{"compound": "LaMg2GaSn", "space_group": "I4mm", "method": "DFT (r2SCAN)", "small-sphere absorption in water over the 400–700 nm range [μm²/μm³]": 16, "small-sphere absorption in water over the 700–1350 nm range [μm²/μm³]": 6.1}
{"compound": "BaPd4Zn8", "space_group": "I4/mmm", "method": "DFT (r2SCAN)", "small-sphere absorption in water over the 400–700 nm range [μm²/μm³]": 23, "small-sphere absorption in water over the 700–1350 nm range [μm²/μm³]": 4.1}
{"compound": "W2NiRh", "space_group": "Pmm2", "method": "DFT (r2SCAN)", "small-sphere absorption in water over the 400–700 nm range [μm²/μm³]": 9.1, "small-sphere absorption in water over the 700–1350 nm range [μm²/μm³]": 4.0}
{"compound": "La2Cu3GaAl4", "space_group": "P-4m2", "method": "DFT (r2SCAN)", "small-sphere absorption in water over the 400–700 nm range [μm²/μm³]": 15, "small-sphere absorption in water over the 700–1350 nm range [μm²/μm³]": 6.9}
{"compound": "Zn4Ga", "space_group": "R-3m", "method": "DFT (r2SCAN)", "small-sphere absorption in water over the 400–700 nm range [μm²/μm³]": 5.5, "small-sphere absorption in water over the 700–1350 nm range [μm²/μm³]": 1.0}
{"compound": "Ca2MgNi4Sb3", "space_group": "P-4m2", "method": "DFT (r2SCAN)", "small-sphere absorption in water over the 400–700 nm range [μm²/μm³]": 26, "small-sphere absorption in water over the 700–1350 nm range [μm²/μm³]": 7.8}
{"compound": "ScZrPd2Zn2", "space_group": "P-3m1", "method": "DFT (r2SCAN)", "small-sphere absorption in water over the 400–700 nm range [μm²/μm³]": 19, "small-sphere absorption in water over the 700–1350 nm range [μm²/μm³]": 5.7}
{"compound": "La2Ni4Ga5", "space_group": "Fmmm", "method": "DFT (r2SCAN)", "small-sphere absorption in water over the 400–700 nm range [μm²/μm³]": 16, "small-sphere absorption in water over the 700–1350 nm range [μm²/μm³]": 6.8}
{"compound": "Nb5W2Mo5", "space_group": "C2/m", "method": "DFT (r2SCAN)", "small-sphere absorption in water over the 400–700 nm range [μm²/μm³]": 11, "small-sphere absorption in water over the 700–1350 nm range [μm²/μm³]": 3.8}
{"compound": "Nb2Fe3Ga", "space_group": "P63/mmc", "method": "DFT (r2SCAN)", "small-sphere absorption in water over the 400–700 nm range [μm²/μm³]": 12, "small-sphere absorption in water over the 700–1350 nm range [μm²/μm³]": 4.0}
{"compound": "VCrSi4", "space_group": "C2/m", "method": "DFT (r2SCAN)", "small-sphere absorption in water over the 400–700 nm range [μm²/μm³]": 5.2, "small-sphere absorption in water over the 700–1350 nm range [μm²/μm³]": 4.1}
{"compound": "CaIrInGa", "space_group": "Cmc2_1", "method": "DFT (r2SCAN)", "small-sphere absorption in water over the 400–700 nm range [μm²/μm³]": 21, "small-sphere absorption in water over the 700–1350 nm range [μm²/μm³]": 5.5}